Calculated properties

N2O adsorbed on Ru(0001) precovered with 0.6 cymene per nm², 1.59 nm² cell, cymene: p-cymene by rev-vdW-DF2 -> shortest interfacial N–Ru bond, adsorbate N to surface Ru 1.99 Å, shortest interfacial O–Ru bond, adsorbate O to surface Ru 2.09 Å, N–N bond distance in the adsorbate 1.38 Å, r(N–O) within the adsorbate 1.38 Å